Simulation summary

DFT (PBEsol) run on TlIn₇Te₄ (Cm) finished: volumetric mass density = 6.827 g/cm^3, nearest-neighbor distance averaged over all atoms = 3.094 angstrom, a = 23.80 angstrom, unit-cell parameter b = 4.336 angstrom, c = 7.549 angstrom, ∠(a, c) of the conventional cell = 108.5 degrees
r2SCAN meta-GGA run on KGeTe₃ (0 0 1) (P1̄), 19.6 Å slab finished: conduction band minimum below the vacuum level = 3.42 eV